Relaxed structures from a DFT study of a Si vacancy near the interface of SiO2 on 4H-SiC(1-100)

They can include metastable forms and reference structures, such as a clean host or a free molecule. Learned potentials proposed many of the starting structures, and made any amorphous part.

A periodic cell (C80H4O69Si111, charge -1, net moment 3 μB), relaxed in r2SCAN:
264
Lattice="12.3112 0 0 0 10.0772 0 -0.1149 0.7693 25.09" pbc="T T T"
C 4.57 7.128 0.143
Si 4.544 5.226 0.19
Si 7.614 5.15 0.215
C 7.74 7.057 0.227
H 2.984 10.006 0.152
Si 1.479 5.277 0.319
C 1.46 7.162 0.25
Si 10.723 5.152 0.389
C 10.699 7.065 0.409
Si 6.102 7.869 1.031
Si 3.042 2.753 1.141
C 6.101 4.499 1.081
Si 3.051 7.745 1.124
Si 6.123 2.567 1.182
Si 12.295 2.641 1.168
C 9.14 4.514 1.165
C 12.294 4.532 1.18
C 3.034 4.649 1.191
Si 9.152 7.799 1.241
Si 12.264 7.754 1.207
C 3 9.61 1.175
C 12.21 9.625 1.235
Si 9.193 2.666 1.269
C 9.055 9.747 1.373
Si 4.63 0.114 1.943
Si 1.497 0.184 2.049
C 1.528 2.077 2.039
C 4.547 2.069 2.031
Si 10.716 0.193 2.148
C 10.764 2.08 2.101
C 7.718 1.878 2.153
C 8.011 0.334 2.328
C 6.169 7.11 2.842
Si 3.06 5.244 2.946
Si 6.129 5.209 2.871
Si 9.185 5.206 2.931
C 3.062 7.133 2.918
Si 12.293 5.198 2.957
C 9.22 7.101 2.966
C 12.294 7.096 2.962
C 7.722 9.717 3.693
Si 1.526 2.703 3.819
Si 4.577 2.703 3.792
C 1.522 4.593 3.848
C 4.597 4.599 3.808
C 7.659 4.568 3.803
C 10.74 4.594 3.832
Si 1.53 7.745 3.825
Si 10.758 7.731 3.848
Si 4.63 7.761 3.755
Si 7.67 7.779 3.761
C 1.517 9.632 3.832
C 4.614 9.641 3.792
Si 7.679 2.678 3.853
Si 10.758 2.709 3.853
C 10.759 9.618 3.889
Si 6.149 0.205 4.64
Si -0.008 0.184 4.735
Si 3.078 0.186 4.684
Si 9.225 0.195 4.734
C -0.013 2.082 4.726
C 3.054 2.08 4.709
C 6.121 2.09 4.698
C 9.229 2.083 4.752
Si 1.518 5.227 5.617
Si 4.6 5.235 5.575
Si 7.668 5.238 5.569
Si 10.749 5.23 5.605
C 1.523 7.121 5.615
C 4.607 7.129 5.565
C 7.68 7.149 5.562
C 10.758 7.118 5.623
C 6.162 9.641 6.441
Si -0.021 2.709 6.493
Si 3.055 2.707 6.471
Si 6.135 2.711 6.456
Si 9.223 2.715 6.506
C -0.031 4.599 6.508
C 3.065 4.598 6.499
C 6.133 4.602 6.465
C 9.211 4.606 6.49
Si -0.017 7.745 6.507
Si 3.074 7.746 6.476
Si 6.145 7.756 6.45
Si 9.214 7.751 6.485
C -0.015 9.633 6.513
C 3.061 9.634 6.479
C 9.223 9.635 6.508
C 4.602 2.083 7.331
Si 4.612 10.264 7.329
C 1.511 2.082 7.37
C 7.674 2.086 7.362
C 10.764 2.094 7.413
Si 1.525 10.264 7.378
Si 7.682 10.269 7.362
Si 10.763 10.271 7.398
Si 6.133 5.232 8.228
C 6.156 7.126 8.236
Si -0.038 5.229 8.287
Si 3.065 5.227 8.28
Si 9.216 5.236 8.265
C -0.027 7.122 8.298
C 3.072 7.121 8.273
C 9.219 7.127 8.271
Si 1.499 2.701 9.133
Si 4.605 2.708 9.08
Si 7.673 2.712 9.125
C 7.664 4.601 9.104
Si 4.635 7.737 9.135
Si 7.683 7.755 9.148
C 4.613 9.621 9.112
C 7.689 9.639 9.144
Si 10.763 2.718 9.195
C 1.501 4.591 9.158
C 4.62 4.598 9.17
C 10.736 4.61 9.22
Si 1.526 7.747 9.156
Si 10.739 7.753 9.185
C 1.514 9.633 9.164
C 10.766 9.642 9.183
C 3.065 2.051 9.921
C 6.119 2.075 9.967
C 9.205 2.084 10.031
Si 3.076 10.23 10.005
Si 6.139 10.268 9.992
Si 9.225 10.278 10.048
C -0.003 2.102 10.121
Si -0.012 10.274 10.088
Si 7.656 5.239 10.848
Si 1.494 5.238 10.922
C 1.529 7.129 10.941
C 4.675 7.117 10.93
C 7.689 7.138 10.94
Si 4.658 5.223 10.98
Si 10.727 5.262 11.024
C 10.721 7.154 11.001
Si 3.047 2.701 11.616
Si 6.077 2.68 11.716
Si 9.218 2.689 11.801
C 3.044 4.59 11.751
C 9.13 4.566 11.784
Si 3.122 7.699 11.777
Si -0.021 7.766 11.816
Si 6.183 7.805 11.832
C 3.087 9.571 11.796
C 6.147 9.679 11.765
C 9.228 9.697 11.843
Si -0.005 2.756 11.934
C 6.215 4.553 11.863
C -0.036 4.652 11.938
Si 9.184 7.82 11.878
C -0.011 9.628 11.89
C 4.526 2.092 12.599
C 7.612 2.119 12.639
C 1.622 2.051 12.656
C 10.743 2.089 12.726
Si 1.579 10.222 12.689
Si 4.602 10.278 12.656
Si 7.657 10.331 12.677
Si 10.769 10.292 12.795
O 8.704 4.946 13.159
O 3.295 6.928 13.236
O 12.247 7.107 13.322
Si 7.159 4.45 13.526
Si 3 5.337 13.455
O 6.389 7.498 13.466
O 8.981 7.565 13.515
Si 0.09 5.508 13.622
H 10.674 2.478 13.752
O 7.315 2.838 13.894
O 2.132 2.519 13.96
Si 3.776 2.774 14.131
H 4.637 9.823 14.062
O 1.573 5.251 14.202
O 1.731 9.716 14.223
O 7.616 9.723 14.195
O 4.011 4.403 14.335
Si 7.662 8.093 14.341
O 10.823 9.823 14.369
O 11.393 5.09 14.814
O 6.646 5.124 14.868
O 4.213 2.075 15.496
O 2.798 7.739 15.743
Si 1.765 8.997 15.666
O 7.655 7.814 15.936
Si 11.19 9.406 15.896
O 0.24 8.515 15.964
Si 11.341 4.684 16.379
Si 6.114 5.161 16.39
O 11.023 3.097 16.466
O 5.08 6.41 16.468
O 9.96 8.672 16.613
O 11.524 0.616 16.797
Si 3.988 7.526 16.84
O 2.283 10.096 16.754
Si 4.202 2.836 16.926
O 5.49 3.785 16.971
O 2.957 3.855 17.092
O 0.457 4.929 17.147
O 10.132 5.457 17.102
O 4.626 9.025 17.101
O 7.43 5.267 17.271
Si 8.507 8.35 17.25
Si 11.7 2.03 17.48
O 0.939 2.421 17.722
Si 3.587 10.146 17.731
Si 1.539 3.924 17.847
O 4.173 1.57 17.943
Si 8.803 5.53 18.028
O 7.777 9.637 17.969
O 3.243 7.103 18.22
O 8.676 7.141 18.354
O 11.031 2.126 18.938
O 8.896 4.357 19.16
O 3.181 9.589 19.199
O 1.825 4.325 19.382
Si 8.015 10.197 19.515
Si 3.331 8.008 19.569
O 9.588 9.782 19.634
O 7.89 1.783 19.789
O 4.82 7.763 20.135
Si 8.555 3.247 20.334
O 11.696 8.154 20.338
Si 11.278 2.151 20.543
O 2.082 7.598 20.479
O 7.006 9.309 20.475
Si 10.67 9.362 20.76
Si 1.213 4.328 20.882
O 0.203 3.071 21.006
O 9.905 2.789 21.108
O 0.389 5.723 21.05
Si 0.604 7.333 21.076
Si 6.095 8.067 21.087
O 11.529 10.712 21.061
O 6.919 6.676 21.263
O 7.774 4.183 21.437
O 2.436 4.123 21.952
O 9.684 8.958 21.96
Si 7.794 5.645 22.183
O 9.239 6.419 22.341
O 5.445 8.362 22.522
O 0.587 7.878 22.579
Si 9.374 7.876 23.092
O 2.887 8.949 23.118
Si 2.748 4.472 23.509
Si 4.427 8.901 23.643
O 7.316 5.455 23.729
Si 1.363 8.773 23.665
O 0.681 10.271 23.7
O 4.114 5.352 23.765
O 4.889 10.458 23.838
O 1.467 5.405 23.907
O 7.997 8.203 23.917
O 7.583 0.818 23.978
O 10.394 0.789 24.042
H 10.657 5.518 24.065
O 10.654 8.093 24.068
Si 11.92 1.003 24.616
O 2.836 3.226 24.581
Si 8.965 1.2 24.722
Si 6.104 0.949 24.784
O 5.983 2.625 24.8
O 12.173 2.627 24.781
O 9.049 2.831 24.842

A periodic cell (C80H4O69Si111, charge +2), relaxed in HSE06:
264
Lattice="12.3112 0 0 0 10.0772 0 -0.1149 0.7693 25.09" pbc="T T T"
Si 7.627 5.146 0.166
Si 4.521 5.289 0.191
C 7.771 7.048 0.22
C 4.626 7.208 0.193
H 3.08 10.031 0.215
Si 10.762 5.132 0.34
Si 1.489 5.292 0.333
C 1.501 7.189 0.272
C 10.738 7.049 0.379
Si 9.182 2.591 1.15
Si 3.037 2.781 1.125
C 9.152 4.459 1.078
C 6.081 4.597 1.079
Si 6.194 7.707 1.101
Si -0.004 2.651 1.184
Si 6.063 2.768 1.209
C 12.3 4.532 1.192
C 3.045 4.673 1.207
Si 9.202 7.688 1.245
Si 12.289 7.747 1.214
Si 3.066 7.76 1.166
C 3.095 9.631 1.236
C 12.216 9.625 1.255
C 8.989 9.637 1.421
C 6.422 9.654 1.365
C 1.543 2.077 2.046
C 4.585 2.085 2.039
Si 1.517 0.183 2.083
Si 4.652 0.181 2.098
C 10.713 2.04 2.077
O 7.6 2.364 2.114
Si 10.703 0.143 2.187
C 7.69 9.725 2.179
Si 9.2 5.147 2.908
Si 6.099 5.206 2.907
C 3.06 7.123 2.94
C 6.147 7.088 2.882
Si 3.044 5.237 2.97
Si 12.292 5.184 2.965
C 9.221 7.043 2.967
C 12.293 7.079 2.962
C 7.674 9.613 3.652
Si 1.519 2.693 3.833
Si 4.562 2.7 3.828
Si 10.75 2.681 3.838
C 4.586 4.582 3.821
C 7.65 4.582 3.8
C 10.734 4.558 3.815
Si 7.672 7.641 3.814
Si 4.594 7.727 3.818
C 1.51 9.616 3.842
C 4.591 9.614 3.835
Si 7.654 2.734 3.869
C 1.515 4.579 3.853
Si 1.519 7.727 3.851
Si 10.765 7.688 3.866
C 10.756 9.579 3.898
C 6.135 2.052 4.648
Si 9.211 0.145 4.697
Si 3.045 0.166 4.728
Si 6.129 0.153 4.67
C 9.183 2.047 4.667
C 3.047 2.06 4.708
C 12.282 2.056 4.704
Si -0.013 0.16 4.753
Si 1.508 5.209 5.633
Si 4.586 5.21 5.605
Si 7.666 5.212 5.601
Si 10.742 5.2 5.608
C 1.515 7.101 5.619
C 4.6 7.103 5.585
C 7.672 7.111 5.588
C 10.751 7.086 5.62
C 6.156 9.616 6.439
Si 3.042 2.69 6.484
Si 6.136 2.686 6.46
Si 9.204 2.685 6.489
Si 12.278 2.688 6.487
C 3.054 4.578 6.499
C 6.127 4.573 6.455
C 9.205 4.573 6.472
C 12.27 4.575 6.496
Si -0.025 7.72 6.521
Si 3.058 7.723 6.502
Si 6.133 7.73 6.481
Si 9.216 7.725 6.498
C -0.025 9.608 6.506
C 3.05 9.611 6.486
C 9.197 9.613 6.465
C 4.599 2.06 7.306
C 7.667 2.06 7.338
Si 4.6 10.243 7.344
C 1.496 2.06 7.351
C 10.744 2.068 7.372
Si 1.51 10.244 7.391
Si 7.675 10.246 7.366
Si 10.748 10.248 7.386
Si 6.125 5.209 8.238
C 6.149 7.102 8.234
Si 3.054 5.207 8.293
Si 9.212 5.211 8.267
Si 12.262 5.209 8.289
C -0.036 7.1 8.29
C 3.064 7.1 8.272
C 9.212 7.105 8.259
Si 1.487 2.683 9.128
Si 4.599 2.69 9.075
Si 7.666 2.694 9.121
C 1.489 4.572 9.144
C 7.659 4.58 9.084
Si 4.626 7.717 9.144
C 4.607 9.601 9.1
C 7.684 9.619 9.126
Si 10.751 2.697 9.181
C 4.612 4.579 9.156
C 10.727 4.588 9.201
Si 1.515 7.727 9.162
Si 7.678 7.734 9.152
Si 10.731 7.733 9.187
C 1.504 9.613 9.153
C 10.752 9.622 9.157
C 3.058 2.032 9.893
C 6.114 2.056 9.942
C 9.197 2.066 10.005
Si 3.068 10.213 10.002
Si 6.134 10.252 9.985
Si 9.218 10.261 10.041
C -0.016 2.082 10.091
Si -0.024 10.255 10.081
Si 7.649 5.223 10.839
Si 1.482 5.222 10.918
C 1.519 7.112 10.928
C 4.67 7.101 10.919
C 7.683 7.122 10.924
Si 4.651 5.208 10.978
Si 10.718 5.244 11.018
C 10.709 7.138 10.983
Si 3.04 2.687 11.598
Si 6.069 2.666 11.702
C 3.036 4.575 11.727
C 6.142 9.669 11.742
Si 9.211 2.675 11.784
C 6.209 4.537 11.838
C 9.12 4.553 11.77
Si -0.031 7.75 11.806
Si 3.114 7.684 11.768
Si 6.179 7.796 11.825
C 3.081 9.556 11.775
C 9.224 9.686 11.823
Si -0.012 2.74 11.917
C -0.046 4.636 11.917
Si 9.174 7.811 11.87
C -0.019 9.614 11.871
C 1.618 2.038 12.635
C 4.517 2.081 12.572
C 7.606 2.114 12.618
Si 4.596 10.27 12.638
C 10.737 2.077 12.698
Si 1.574 10.21 12.677
Si 7.651 10.326 12.656
Si 10.764 10.284 12.787
O 8.694 4.936 13.118
O 3.288 6.912 13.214
O 12.229 7.088 13.299
Si 2.989 5.325 13.437
O 6.388 7.502 13.448
Si 7.155 4.439 13.508
O 8.968 7.562 13.495
Si 0.077 5.495 13.612
H 10.668 2.469 13.722
O 2.125 2.518 13.911
O 7.315 2.826 13.853
H 4.638 9.815 14.04
Si 3.764 2.77 14.11
O 1.563 5.239 14.172
O 1.74 9.696 14.199
O 7.609 9.726 14.167
O 4.003 4.394 14.3
Si 7.656 8.101 14.327
O 10.825 9.833 14.357
O 6.629 5.12 14.834
O 11.388 5.076 14.801
O 4.198 2.088 15.478
Si 1.769 9.006 15.659
O 2.793 7.743 15.754
O 7.655 7.846 15.92
Si 11.191 9.434 15.892
O 0.241 8.549 15.958
Si 11.345 4.699 16.375
Si 6.114 5.17 16.364
O 11.01 3.122 16.487
O 5.082 6.418 16.453
O 9.957 8.704 16.604
O 2.301 10.118 16.723
O 11.514 0.644 16.791
Si 3.996 7.534 16.834
Si 4.211 2.848 16.909
O 5.497 3.796 16.945
O 2.966 3.86 17.102
O 0.466 4.944 17.128
O 10.149 5.493 17.095
O 4.633 9.032 17.088
O 7.445 5.281 17.219
Si 8.506 8.382 17.231
Si 11.698 2.052 17.481
O 0.933 2.443 17.728
Si 3.603 10.167 17.696
Si 1.541 3.94 17.833
O 4.202 1.579 17.918
Si 8.804 5.566 17.986
O 7.788 9.671 17.964
O 3.28 7.119 18.235
O 8.661 7.168 18.329
O 11.041 2.14 18.951
O 8.881 4.411 19.142
O 3.186 9.628 19.169
O 1.806 4.36 19.374
Si 3.325 8.059 19.55
Si 8.012 10.253 19.49
O 9.574 9.823 19.663
O 7.89 1.834 19.779
O 4.781 7.827 20.206
Si 8.554 3.299 20.294
O 11.675 8.215 20.437
Si 11.269 2.213 20.545
O 2.067 7.679 20.467
O 6.994 9.381 20.47
Si 10.651 9.438 20.79
Si 1.206 4.374 20.864
O 0.189 3.131 21.035
O 11.494 0.709 21.12
O 9.895 2.865 21.099
O 0.409 5.779 21.076
Si 0.617 7.386 21.087
Si 6.082 8.16 21.079
O 6.894 6.767 21.31
O 7.773 4.244 21.419
O 2.438 4.171 21.95
O 9.656 9.058 22.01
Si 7.771 5.697 22.151
O 9.201 6.481 22.408
O 5.485 8.52 22.547
O 0.68 7.897 22.616
Si 9.347 7.952 23.094
O 2.939 9.114 23.235
Si 2.748 4.518 23.488
O 7.285 5.457 23.71
Si 1.398 8.827 23.683
Si 4.484 8.998 23.681
O 0.663 10.299 23.731
O 4.092 5.443 23.778
O 7.71 1.035 23.946
O 1.462 5.41 23.939
H 10.73 5.52 24.011
O 7.984 8.297 23.972
O 5.018 10.527 24.017
O 10.63 8.153 24.084
O 10.383 1.02 24.186
O 2.901 3.272 24.575
Si 6.285 1.12 24.718
Si 11.955 1.06 24.655
O -0.074 2.672 24.801
Si 8.978 1.353 24.901
O 6.126 2.738 24.913

A periodic cell (C80H4O69Si111, charge +2), relaxed in HSE06:
264
Lattice="12.3112 0 0 0 10.0772 0 -0.1149 0.7693 25.09" pbc="T T T"
Si 7.627 5.146 0.168
Si 4.521 5.288 0.192
C 7.771 7.047 0.221
C 4.627 7.208 0.195
H 3.081 10.031 0.217
Si 10.763 5.132 0.341
Si 1.489 5.291 0.335
C 1.502 7.188 0.274
C 10.738 7.048 0.381
Si 3.037 2.781 1.126
C 9.153 4.459 1.079
C 6.082 4.597 1.081
Si 6.194 7.706 1.102
Si 9.182 2.591 1.151
Si -0.003 2.651 1.186
Si 6.064 2.768 1.211
C 12.3 4.532 1.193
C 3.046 4.672 1.208
Si 9.202 7.687 1.246
Si 12.289 7.747 1.216
Si 3.066 7.759 1.167
C 3.096 9.63 1.238
C 12.217 9.624 1.256
C 8.989 9.636 1.423
C 6.422 9.653 1.367
C 1.543 2.077 2.048
C 4.586 2.085 2.04
Si 1.518 0.183 2.085
Si 4.652 0.18 2.099
C 10.713 2.04 2.078
O 7.6 2.363 2.115
Si 10.703 0.142 2.189
C 7.69 9.724 2.18
Si 9.201 5.147 2.91
Si 6.1 5.205 2.908
C 3.06 7.122 2.942
C 6.148 7.088 2.884
Si 3.045 5.237 2.972
Si 12.292 5.183 2.967
C 9.221 7.043 2.969
C 12.293 7.079 2.963
C 7.675 9.612 3.653
Si 1.52 2.692 3.834
Si 4.562 2.699 3.83
Si 10.751 2.681 3.839
C 4.587 4.582 3.823
C 7.65 4.581 3.801
C 10.734 4.557 3.817
Si 7.673 7.641 3.816
Si 4.595 7.726 3.82
C 1.511 9.615 3.844
C 4.591 9.613 3.836
Si 7.654 2.733 3.871
C 1.516 4.578 3.855
Si 1.519 7.727 3.852
Si 10.766 7.688 3.868
C 10.756 9.578 3.9
C 6.136 2.051 4.649
Si 9.211 0.144 4.699
Si 3.045 0.165 4.73
Si 6.129 0.153 4.671
C 9.183 2.047 4.669
C 3.048 2.06 4.71
C 12.282 2.056 4.706
Si -0.013 0.16 4.754
Si 1.508 5.208 5.634
Si 4.587 5.209 5.606
Si 7.667 5.211 5.603
Si 10.742 5.199 5.609
C 1.515 7.1 5.62
C 4.6 7.103 5.586
C 7.673 7.111 5.589
C 10.752 7.086 5.622
C 6.156 9.616 6.44
Si 3.042 2.689 6.485
Si 6.136 2.685 6.461
Si 9.204 2.684 6.49
Si 12.278 2.688 6.489
C 3.054 4.577 6.5
C 6.128 4.573 6.456
C 9.205 4.572 6.473
C 12.27 4.574 6.497
Si -0.024 7.72 6.523
Si 3.058 7.723 6.503
Si 6.134 7.729 6.482
Si 9.216 7.725 6.5
C -0.025 9.608 6.508
C 3.051 9.611 6.487
C 9.197 9.613 6.466
C 4.6 2.059 7.307
C 7.667 2.06 7.34
Si 4.6 10.243 7.345
C 1.497 2.06 7.352
C 10.744 2.067 7.374
Si 1.51 10.243 7.392
Si 7.675 10.245 7.367
Si 10.748 10.247 7.388
Si 6.125 5.208 8.239
C 6.149 7.101 8.236
Si 3.054 5.207 8.294
Si 9.212 5.211 8.268
Si 12.263 5.208 8.291
C -0.036 7.099 8.291
C 3.064 7.1 8.274
C 9.212 7.104 8.26
Si 1.488 2.682 9.129
Si 4.6 2.69 9.076
Si 7.667 2.694 9.122
C 1.49 4.571 9.145
C 7.659 4.58 9.086
Si 4.627 7.716 9.145
C 4.608 9.6 9.102
C 7.684 9.618 9.128
Si 10.751 2.697 9.182
C 4.612 4.578 9.158
C 10.728 4.588 9.203
Si 1.515 7.726 9.163
Si 7.678 7.734 9.153
Si 10.732 7.732 9.188
C 1.505 9.612 9.155
C 10.752 9.621 9.158
C 3.058 2.031 9.894
C 6.114 2.055 9.943
C 9.197 2.065 10.006
Si 3.068 10.212 10.003
Si 6.134 10.251 9.986
Si 9.219 10.26 10.042
C -0.016 2.081 10.092
Si -0.024 10.255 10.082
Si 7.649 5.222 10.841
Si 1.482 5.221 10.919
C 1.52 7.111 10.929
C 4.671 7.101 10.92
C 7.683 7.121 10.926
Si 4.652 5.207 10.979
Si 10.718 5.243 11.019
C 10.71 7.137 10.985
Si 3.041 2.687 11.599
Si 6.07 2.665 11.704
C 3.037 4.575 11.728
C 6.143 9.668 11.744
Si 9.212 2.674 11.785
C 6.21 4.537 11.84
C 9.12 4.552 11.771
Si -0.031 7.749 11.807
Si 3.115 7.684 11.769
Si 6.179 7.795 11.827
C 3.082 9.556 11.776
C 9.224 9.686 11.824
Si -0.011 2.739 11.917
C -0.045 4.635 11.918
Si 9.174 7.81 11.872
C -0.019 9.613 11.872
C 1.618 2.038 12.635
C 4.518 2.08 12.573
C 7.606 2.113 12.619
Si 4.597 10.269 12.639
C 10.738 2.076 12.698
Si 1.575 10.209 12.678
Si 7.651 10.325 12.658
Si 10.764 10.284 12.788
O 8.695 4.935 13.119
O 3.288 6.912 13.215
O 12.229 7.086 13.3
Si 2.99 5.324 13.438
O 6.388 7.5 13.449
Si 7.157 4.438 13.511
O 8.968 7.561 13.496
Si 0.078 5.494 13.613
H 10.669 2.469 13.722
O 2.125 2.518 13.91
O 7.316 2.825 13.855
H 4.638 9.815 14.042
Si 3.764 2.77 14.111
O 1.564 5.238 14.173
O 1.74 9.697 14.2
O 7.609 9.724 14.168
O 4.005 4.393 14.301
Si 7.656 8.099 14.329
O 10.826 9.834 14.358
O 6.639 5.118 14.84
O 11.389 5.072 14.8
O 4.194 2.086 15.478
Si 1.768 9.006 15.66
O 2.791 7.742 15.754
O 7.655 7.843 15.922
Si 11.19 9.433 15.893
O 0.24 8.547 15.957
Si 11.341 4.696 16.375
Si 6.111 5.17 16.366
O 5.078 6.417 16.447
O 11.008 3.117 16.486
O 9.957 8.703 16.602
O 2.298 10.116 16.724
O 11.514 0.641 16.796
Si 3.994 7.533 16.833
Si 4.207 2.848 16.909
O 5.494 3.794 16.943
O 2.962 3.86 17.101
O 0.459 4.942 17.132
O 10.138 5.487 17.086
O 4.631 9.031 17.088
O 7.432 5.285 17.237
Si 8.507 8.38 17.232
Si 11.697 2.05 17.483
O 0.932 2.442 17.73
Si 3.601 10.166 17.697
Si 1.538 3.939 17.834
O 4.199 1.579 17.918
Si 8.801 5.565 17.988
O 7.789 9.669 17.965
O 3.281 7.117 18.235
O 8.666 7.168 18.331
O 11.04 2.141 18.953
O 8.884 4.41 19.144
O 3.186 9.626 19.17
O 1.805 4.359 19.375
Si 8.012 10.252 19.491
Si 3.325 8.057 19.55
O 9.574 9.822 19.665
O 7.89 1.833 19.78
O 4.78 7.826 20.209
Si 8.554 3.298 20.296
O 11.675 8.214 20.438
Si 11.269 2.212 20.547
O 2.067 7.677 20.467
O 6.994 9.38 20.471
Si 10.651 9.437 20.791
Si 1.206 4.373 20.866
O 0.189 3.13 21.038
O 11.495 0.707 21.12
O 9.895 2.863 21.102
O 0.409 5.778 21.078
Si 0.617 7.385 21.088
Si 6.082 8.16 21.081
O 6.894 6.766 21.311
O 7.773 4.244 21.42
O 2.438 4.17 21.952
O 9.657 9.057 22.011
Si 7.771 5.696 22.152
O 9.202 6.48 22.41
O 5.486 8.52 22.549
O 0.681 7.897 22.616
Si 9.348 7.951 23.096
O 2.939 9.113 23.237
Si 2.748 4.518 23.49
O 7.285 5.456 23.712
Si 1.399 8.827 23.685
Si 4.484 8.997 23.683
O 0.663 10.298 23.733
O 4.092 5.442 23.779
O 7.71 1.035 23.948
O 1.462 5.41 23.941
H 10.731 5.52 24.013
O 7.985 8.297 23.973
O 5.018 10.527 24.018
O 10.63 8.153 24.086
O 10.383 1.02 24.188
O 2.901 3.271 24.576
Si 6.285 1.12 24.72
Si 11.955 1.06 24.657
O -0.073 2.672 24.802
Si 8.978 1.352 24.903
O 6.126 2.737 24.915
